Computed values

According to r2SCAN, Zr3B4C (R-3m) has a mean atomic volume of 11.0 Å³ per atom.
At the RPBE level, the (111) tau-boride Sc₂Ni₂₁B₆ surface shows a RPBE ΔE_ads(*H) of -0.56 eV, a DFT-RPBE OH adsorption energy of -0.87 eV and a RPBE adsorption energy of H relative to that of OH of 0.31 eV.
At the r2SCAN level, ordered K₀.₅Li₀.₅BaB₆Se (C222₁, No. 20) shows a mean atomic volume of 14.1 Å³ per atom.
At the r2SCAN level, magnesium pyrosulfate (Cc, No. 9) (spin-restricted) shows a mean atomic volume of 12.8 Å³ per atom.
According to HSE06, lithium perrhenate (I4₁/acd, No. 142) has a computed bandgap of 5.54 eV.
According to r²SCAN+rVV10, HgSn₁₃Se₂₆ (P1̄, No. 2) has a Wulff-averaged surface energy of 0.26 J m-2, an area fraction of the dominant facet family in the Wulff shape of 54 %, a flatness of the Wulff polyhedron of 2.93, a Wulff shape elongation of 1.06, a sphericity Ψ of the equilibrium particle shape of 0.75 and an E_f of a 5 nm nanoparticle of -0.340 eV/atom.
According to r2SCAN, the (100) HfTi₄N surface (C2/c, No. 15) has a surface formation energy of 2.19 J m-2.
At the r2SCAN level, MgSiO3 (P-1) shows a shear modulus of elasticity of 60 GPa and a modulus of elasticity of 153 GPa. In experiments on MgSiO3 (enstatite, orthorhombic pyroxene), the shear modulus is 75.7 GPa (298 K, isotropic average). In experiments on MgSiO3 (phase not stated), the Young's modulus is 90 GPa (ceramic).
According to r2SCAN, the (101) ordered Ga₀.₂₅Al₀.₇₅Sb surface (I4̄2m, No. 121) has a surface formation energy of 0.81 J m-2.
At the r²SCAN+rVV10 level, Ta₆Ni₃₀Cu₆TlTe₆ (Cmmm, No. 65) shows a magnetic moment of 0.00 μ_B/atom.
According to r2SCAN, Ni₂BeSi (Pmn2₁, No. 31) has a formation enthalpy of -0.46 eV/atom.
According to r2SCAN, PdAu₉Ta₁₂N₁₀ (Pmm2, No. 25) has a mass density of 16.42 g/cm3, a ΔE vs. competing phases of 46 meV per atom, a cohesive energy E_c of 6.38 eV/atom and a density of states at the Fermi level of 0.13 per eV per atom.